Computed values

| Crystal | Space group | Case | Method | Unit-cell parameter c [Å] | Density ρ [g cm⁻³] | Mean nearest-neighbour (NN) spacing [Å] | Smallest first-neighbour distance of yttrium [Å] | Largest Y–ligand distance in the first coordination shell [Å] | Strain perpendicular to the (10-10) plane [%] |
|---|---|---|---|---|---|---|---|---|---|
| YScAl2O6 | P-3m1 | -2.4% biaxial strain in the (10-10) plane | r2SCAN | 11.21 | 4.370 | 1.893 | 2.203 | 2.219 | 2.439 |